DFT results

compound	space group	system	theory	remark	result
Nb(2 ML)/Mo(110) (pseudomorphic)	-	-	DFT (PBEsol)	the added element's arrangement is assumed	electron work function 4.8 eV
Cu(111) with 25% of its top-layer atoms replaced by Bi	-	-	DFT (PBEsol)	the added element's arrangement is assumed	electron work function 4.0 eV
(110)-oriented cubic Mo<sub>3</sub>Al surface	Pm-3n, No. 223	outer planes as cut: Al2/Mo2/Mo2/Mo2 at depths of 0.0/0.9/1.8/2.6 Å	rev-vdW-DF2	not checked against measurements	electron work function 4.4 eV
cubic Al	Fm-3m, No. 225	brittle cleavage along a (111) sheet of Co solutes occupying Al lattice sites, Γ_Co = 3.63 nm⁻² (1 per 4 primitive 2D cells), cell charge q = 0, cut between atomic planes spaced by 2.30 Å, post-cleavage state with Co on the geometry-optimized surface	r2SCAN meta-GGA	-	electron work function (of the face with Co) 4.1 eV
Ir(111) with 25% of its top-layer atoms replaced by In	-	-	r²SCAN+rVV10	the added element's arrangement is assumed	electron work function 4.9 eV
NiAl	Pm-3m	(2 2 -1) surface, unreconstructed, vicinal to (110), second lowest-energy edge termination in PBEsol at midway chemical potentials, whose least coordinated atom is Ni with 7 neighbours, with 0.5 fewer Al atoms per period than the crystal and its terraces would have	RPBE on rescaled PBEsol geometries	not checked against measurements	electron work function 4.5 eV
Ru(0001) with 25% of its top-layer atoms replaced by Sb	-	-	RPBE	the added element's arrangement is assumed	electron work function 4.3 eV
MoSi2	-	(2 2 -1) surface, C11b structure, unreconstructed, vicinal to (110), second lowest-energy edge termination in PBEsol at midway chemical potentials, whose least coordinated atom is Si with 5 neighbours, stoichiometric	r²SCAN+rVV10 on rescaled PBEsol geometries	not checked against measurements	electron work function 4.3 eV